First-principles data

When a sheet of MoWS4 is calculated with GFN1-xTB (tight binding) (remark: doubtful: the cell and its end members may not have kept one structure), the ΔE_mix vs. isostructural 2D MoS2 and 2D WS2 is -4.229 meV per atom.
We ran PET-OMat-S+D3(BJ) (machine-learned potential) on a 2D form of Mo3WS8 (remark: doubtful: the cell and its end members may not have kept one structure) and found that its ΔE_mix vs. isostructural 2D MoS2 and 2D WS2 is -0.676 meV per atom.